formula	space group	case	observed	functional	remark	result
KSbI<sub>4</sub>	C2/m	+1.5% biaxial strain in the (100) plane	-	GW (G0W0 from HSE06)	-	calculated direct band gap 2.909 eV
RuPtCuAl<sub>6</sub>	P4mm	-	-	DFT (LDA)	doubtful: it includes the strain energy of another functional's geometry	ΔE<sub>f</sub> -0.39 eV atom⁻¹
Ti<sub>4</sub>Pt<sub>2</sub>Si<sub>3</sub>Ge	Amm2	-	-	N12	-	atomic volume 14.6 Å³ per atom
Hg<sub>2</sub>Be<sub>5</sub>S<sub>7</sub>	I-4m2	-	-	optB88-vdW	-	calculated band-gap energy 0.99 eV
Hf2TaVGe2	Immm	-	-	DFT-PBEsol	-	lowest Γ-point phonon frequency excluding acoustic modes (imaginary reported as negative) 96.45 cm^-1
V<sub>2</sub>Te	C2/m	-	-	DFT-PBEsol	-	ΔE<sub>f</sub> -0.18 eV atom⁻¹
rhombohedral Lu<sub>6</sub>MoO<sub>12</sub>	-	-2% uniaxial strain along [0001]	-	DFT-r2SCAN	-	avg. transverse strain ε<sub>T</sub> 0.519 %
La<sub>2</sub>FeGe<sub>4</sub>	Amm2	-	-	PET-OMat-S (machine-learned potential)	-	atomic volume 22.0 Å³ per atom
Ca<sub>3</sub>CdS<sub>4</sub>	Pmmm	-	-	EV93	-	median optical excitation energy 6.276 eV
BaScSnF	P4/nmm	-	-	DFT-r2SCAN	-	bulk modulus B 40 GPa
Fe<sub>5</sub>Pt<sub>3</sub>	I-4m2	-	-	DFT-PBEsol	-	atomic volume 12.9 Å³ per atom
beta-cristobalite-type germanium oxide	I-42d	-	GeO2 (amorphous, vitreous): Young's modulus 43.3 GPa (298 K); GeO2 (rutile structure, P42/mnm): shear modulus 150.8 GPa (298 K, isotropic average)	DFT-PBEsol	-	G<sub>Hill</sub> 17.54 GPa; VRH-averaged elastic modulus E 43.17 GPa; elastic stiffness coefficient c<sub>11</sub> 59.35 GPa; elastic stiffness coefficient c<sub>12</sub> -5.77 GPa; elastic stiffness coefficient c<sub>13</sub> 22.54 GPa